r2SCAN gives Ta substituting for Sr in SrLaCu2As2 [P-3m1] (1 in 4) an electronic density of states near the Fermi level (within about 0.4 eV) of 0.472 states/eV per atom.